DFT results

formula & symmetry & system & theory & theoretical band-gap energy [eV] \\
\hline
YCd$_{4}$ & Pmma & - & hybrid DFT (HSE06) & 0.00 \\
Rb2Pb2PAs & P3m1 & - & HSE12s & 0.73 \\
CoAuCuBi$_{3}$ & P-3m1 & - & DFT (PBEsol) & 0.00 \\
YSc$_{2}$S$_{3}$ & P-3m1 & - & HSE12s & 0.00 \\
Sn2S3Se & C2/m & - & r2SCAN+D3(BJ) & 1.02 \\
Sc2AlNbO7 & C2/m & C2/m order with 100% unlike pairs & hybrid DFT (HSE06) & 5.35 \\
Cs$_{2}$NaLi$_{2}$Br$_{5}$ & P1 & -1.5% uniaxial strain along [100] & hybrid DFT (HSE06) & 5.47 \\
LiAg2NbSe4 & P-42m & - & hybrid DFT (HSE06) & 2.05 \\
Ba$_{2}$Co$_{3}$O$_{5}$ & Immm & - & DFT (r2SCAN) & 0.00 \\
HfSnSe$_{2}$Te$_{2}$ & Pm & - & SCAN & 0.00 \\
KRuO$_{3}$ & P2$_{1}$/c & - & hybrid DFT (HSE06) & 2.34 \\
HfVS$_{2}$Se$_{2}$ & P-3m1 & - & PBEsol+DMFT & 0.00 \\